gaseous SiCl2(NHMe2), name: dichloro(dimethylamine)silicon by binary-encounter-Bethe (BEB) theory on Hartree-Fock orbitals with an ωB97M-V threshold (remark: this method missed its lab check) -> peak electron-impact TICS 17.3 Å²
gaseous B(CF3)Cl2, name: dichloro(trifluoromethyl)borane by binary-encounter-Bethe (BEB) theory on Hartree-Fock orbitals with an ωB97M-V threshold (remark: this method missed its lab check) -> peak electron-impact TICS 10.9 Å²
gaseous WOS2, name: oxodisulfidotungsten by binary-encounter-Bethe (BEB) theory on G0W0 levels//ωB97X-D3(BJ) (remark: not checked against measurements) -> peak electron-impact TICS 14.5 Å², electron energy at which the ionization cross section peaks 66 eV
gaseous InMe(CF3), name: methyl(trifluoromethyl)indium by binary-encounter-Bethe (BEB) theory on Hartree-Fock orbitals with an ωB97M-V threshold (remark: this method missed its lab check) -> peak electron-impact TICS 10.9 Å²
gaseous RuBr2(CO)2, name: dibromodicarbonylruthenium by binary-encounter-Bethe (BEB) theory on G0W0 levels//ωB97X-D3(BJ) (remark: not checked against measurements) -> peak electron-impact TICS 19.6 Å², electron energy at which the ionization cross section peaks 72 eV
gaseous TeO, name: tellurium monoxide by binary-encounter-Bethe (BEB) theory on G0W0 levels//ωB97X-D3(BJ) (remark: this method missed its lab check) -> peak electron-impact TICS 6.47 Å²
gaseous TaBr5, name: tantalum pentabromide by binary-encounter-Bethe (BEB) theory on G0W0 levels//ωB97X-D3(BJ) (remark: not checked against measurements) -> peak electron-impact TICS 26.0 Å², electron energy at which the ionization cross section peaks 61 eV
gaseous SiF4(NHMe2), name: (dimethylamine)tetrafluorosilicon by binary-encounter-Bethe (BEB) theory on Hartree-Fock orbitals with an ωB97M-V threshold (remark: this method missed its lab check) -> peak electron-impact TICS 12.7 Å²
gaseous MgCpBr, name: bromo(cyclopentadienyl)magnesium by binary-encounter-Bethe (BEB) theory on G0W0 levels//ωB97X-D3(BJ) (remark: this method missed its lab check) -> peak electron-impact TICS 18.6 Å²
gaseous Cu(NH2), name: amidocopper by binary-encounter-Bethe (BEB) theory on G0W0 levels//ωB97X-D3(BJ) (remark: not checked against measurements) -> peak electron-impact TICS 7.17 Å², electron energy at which the ionization cross section peaks 102 eV
gaseous NbCl4(OSiMe3), name: tetrachloro(trimethylsiloxo)niobium by binary-encounter-Bethe (BEB) theory on Hartree-Fock orbitals with an ωB97M-V threshold (remark: not checked against measurements) -> peak electron-impact TICS 27.6 Å², electron energy at which the ionization cross section peaks 75 eV
gaseous AlBr3(NCMe), name: (acetonitrile)tribromoaluminium by binary-encounter-Bethe (BEB) theory on G0W0 levels//ωB97X-D3(BJ) (remark: this method missed its lab check) -> peak electron-impact TICS 22.5 Å²
gaseous BeMe2, name: dimethylberyllium by binary-encounter-Bethe (BEB) theory on G0W0 levels//ωB97X-D3(BJ) (remark: this method missed its lab check) -> peak electron-impact TICS 8.58 Å²
gaseous Si(NH2)(OMe), name: amido(methoxo)silicon by binary-encounter-Bethe (BEB) theory on G0W0 levels//ωB97X-D3(BJ) (remark: this method missed its lab check) -> peak electron-impact TICS 11.0 Å²
gaseous Zr(OEt)4, name: tetraethoxozirconium by binary-encounter-Bethe (BEB) theory on G0W0 levels//ωB97X-D3(BJ) (remark: not checked against measurements) -> peak electron-impact TICS 36.0 Å², electron energy at which the ionization cross section peaks 78 eV
gaseous Pt(C2H4)(CO)3, name: tricarbonyl(ethylene)platinum by binary-encounter-Bethe (BEB) theory on G0W0 levels//ωB97X-D3(BJ) (remark: not checked against measurements) -> peak electron-impact TICS 21.5 Å², electron energy at which the ionization cross section peaks 82 eV